Calculated properties

bare, unpassivated (1̄11) surface of the monoclinic polymorph of HfO₂, C atom (in C3H9OSi; bonded to 3 H and Si; C-Si 1.86 Å; one of 2 alike) of reacted SiMe3(OH) (split into C3H9OSi (on Hf) and H (on O)), coverage 0.76 per nm² | PBEsol ΔSCF on r²SCAN+rVV10 geometries (remark: not checked against measurements; other products may be lower) | core-level C 1s binding-energy shift (relative to C bonded to 3 H and Si in gaseous SiMe3(OH)): -0.94 eV
low-cristobalite SiO₂ (101) facet terminated by single silanols at 4.9/nm², C atom (in C4H9Cl2HfO; bonded to 3 H and C; one of 3 alike) of the adsorbed product of the step O-HfCl3* + tBuOH → O-HfCl2(OtBu)* + HCl (earlier: HfCl4 binds at O-H and loses Cl as HCl), coverage 0.61 per nm² | PBEsol ΔSCF on r²SCAN+rVV10 geometries (remark: not checked against measurements; the product may have lower forms) | core-level C 1s binding-energy shift (relative to C bonded to 3 H and C in gaseous tBuOH): -0.41 eV
bare Cu(111), C atom (bonded to H, 2 C and La; one of 15 alike) of intact adsorbed LaCp3, coverage 1.14 per nm² | r²SCAN ΔSCF on r²SCAN+rVV10 geometries (remark: not checked against measurements; at best metastable, as a reacted form is lower) | core-level C 1s binding-energy shift (relative to C bonded to H, 2 C and La in gaseous LaCp3, after adding the adsorbate-free surface's work function): -1.29 eV | initial-state part of the C 1s shift (relative to C bonded to H, 2 C and La in gaseous LaCp3, after adding the adsorbate-free surface's work function): 0.44 eV | final-state (screening) part of the C 1s shift (relative to C bonded to H, 2 C and La in gaseous LaCp3, after adding the adsorbate-free surface's work function): -1.73 eV
4H-SiC/SiO₂ heterostructure formed on the polar faces, C atom (bonded to 1 N at 1.62 Å and 4 Si at 1.84 to 1.88 Å; bonded to the added N; 1.7 Å into the 4H-SiC from the interface at the Si face (0001) of 4H-SiC) at a C dangling bond (backed by three Si, a C adatom over a second-layer C) with N in place of the C (charge +2; 0.1 Å into the 4H-SiC from the interface at the Si face (0001) of 4H-SiC) in a stack | r²SCAN ΔSCF on HSE06 geometries (remark: atoms' shifts narrowly missed their lab check; one small model of the interface) | ΔBE(C 1s) vs. the interior average of defect-free 4H-SiC: 2.36 eV
bare (0001)-oriented β-Si₃N₄ surface, C atom (in C4F5; bonded to F and 2 C; one of 2 alike) of reacted octafluorocyclobutane (split into C4F5 (on N and Si) and 3 × F (on Si)), coverage 0.67 per nm² | HSE06 ΔSCF on r²SCAN+rVV10 geometries (remark: not checked against measurements; the surface is metastable, as it has a lower form; other products may be lower; less sure, as electrons probably drifted into a level that the hole pulls down) | core-level C 1s binding-energy shift (relative to C bonded to 2 F and 2 C in gaseous C4F8): -3.29 eV
a-Al₂O₃ functionalized with OH at 7.2 groups/nm², C atom (bonded to H and 2 C; one of 5 alike) of intact adsorbed SiPh(OMe)3, coverage 0.45 per nm² | PBEsol ΔSCF on r²SCAN+rVV10 geometries (remark: not checked against measurements; one small patch, and a learned potential made the glass; the surface is metastable, as it has a lower form) | core-level C 1s binding-energy shift (relative to C bonded to H and 2 C in gaseous SiPh(OMe)3, a mean over 5 such atoms): 0.03 eV
hydroxylated wurtzite ZnO(0001) with a bridging OH density of 5.6 × 10¹⁴ cm⁻², C atom (bonded to 3 H and N; one of 2 alike) of intact adsorbed HNMe2, coverage 0.92 per nm² | r²SCAN ΔSCF on r²SCAN+rVV10 geometries (remark: not checked against measurements; the slab has an unscreened polarization field; a bond of the surface opens) | C 1s binding energy shift with respect to C bonded to 3 H and N in gas-phase dimethylamine: -1.63 eV | initial-state part of the C 1s shift (relative to C bonded to 3 H and N in gaseous HNMe2): 0.00 eV | final-state (screening) part of the C 1s shift (relative to C bonded to 3 H and N in gaseous HNMe2): -1.63 eV
clean Ir(111), C atom (bonded to 3 H and Si; one of 2 alike) of intact adsorbed SiMe2Cl2, coverage 0.98 per nm² | RPBE ΔSCF on r²SCAN+rVV10 geometries (remark: not checked against measurements; at best metastable, as a reacted form is lower) | core-level C 1s binding-energy shift (relative to C bonded to 3 H and Si in gaseous SiMe2Cl2, after adding the adsorbate-free surface's work function): -1.14 eV